First-principles data

V2CdMnO7 (space group C2, No. 5) by LDA (remark: not the ground state) -> net spin moment 0.45 μB per atom
VO2, (100) film, about 11 Å thick, with Se for the outermost O by GGA-PBE -> net spin moment 0.34 μB per atom
CoMnEuAs2 (space group I-4m2, No. 119), (100) surface, film thickness 7.9 Å by GGA-PBEsol -> net spin moment 1.83 μB per atom
VTiO4 (space group Cmmm, No. 65), (100) surface, film thickness 6.4 Å by r²SCAN -> net spin moment 0.17 μB per atom
CoIr (space group C2/m, No. 12), (001) surface, film thickness 12.9 Å by RPBE -> net spin moment 0.80 μB per atom
Ca2VTaO6 (space group P4/mmm) by r²SCAN -> net spin moment 0.20 μB per atom
GaAl5Pt2Eu2 (space group Amm2, No. 38) by GGA-PBEsol -> net spin moment 1.37 μB per atom
CrBr3, free-standing 2D crystal by vdW-DF2 -> net spin moment 0.75 μB per atom